First-principles data

LaPdGeP (P4/nmm); r²SCAN; D(E) averaged from about 0.4 eV below to about 0.4 eV above EF 0.457 states/eV per atom
orthorhombic MgGeN2 (Pna21), Co substituting for Ge, 1 in 8; r²SCAN+rVV10; total magnetic moment per cell 5 μ_B; maximum local spin moment 2.930 μ_B
SrZn2F6 (C2/m), (010) surface, 6.0 Å film; r²SCAN+SOC; surface energy 0.52 J m⁻²
PtNiSi (P4/nmm); r²SCAN-L; D(E) averaged from about 0.2 eV below to about 0.2 eV above EF 0.116 states/eV per atom
BaAl2S2Se2 (Cccm), neutral selenium vacancy, relative to the pure elements, supercell of 42 atoms; r²SCAN+rVV10 (remark: doubtful: it includes the strain energy of another functional's geometry); defect formation enthalpy ΔHf 3.74 eV
AuSnSb (F-43m); mBEEF; D(E) averaged from about 0.4 eV below to about 0.4 eV above EF 0.363 states/eV per atom
γ-TeO2, phosphorus replacing oxygen (next to 1 Te), 1-in-16 replacement; r²SCAN; substitutional energy 4.25 eV
YIr4B4 (P42/n), oxygen replacing boron, 1-in-16 replacement; r²SCAN; substitutional energy -0.61 eV
LaPrAg2O5 (Cm); SevenNet-0 (machine-learned potential); elastic-constant Debye temperature TD 283.8 K
ordered Cd0.5Hg0.25Zn0.25S (P1), neutral sulfur vacancy (next to 1 Cd, 2 Hg and 1 Zn), periodic cell with 32 atoms; r²SCAN; mean radial shift ⟨Δr⟩ of the defect's first neighbours (negative if inward) -0.176 Å; maximum change in position of a host atom 0.753 Å
Nb5C4N (R-3m); PBEsol; D(E) averaged from about 0.4 eV below to about 0.4 eV above EF 0.382 states/eV per atom
MnBeTe2 (Cm); PBEsol+DMFT (remark: not the ground state); largest local d moment surviving at long times in the paramagnet 4.833 μ_B; maximum equal-time d-shell moment 4.851 μ_B